Calculated properties

Crystal & System & Theory & Remark & Vacuum-level shift ΔE_vac from the unmodified surface, with the slab-interior potential as reference [eV] \\
\hline
initially bare GaN(10-10), after adsorbing 12.2 F per nm² & 0.99 nm² cell & rev-vdW-DF2//r2SCAN+rVV10 & a rebuilt layer, which a real surface needn't reach & 1.71 \\
initially clean amorphous Al2O3 after adsorption of 0.9 HF/nm² & 1.11 nm² cell & rev-vdW-DF2//r2SCAN+rVV10 & a rebuilt layer, which a real surface needn't reach; one patch of a glass that a learned potential made & 0.22 \\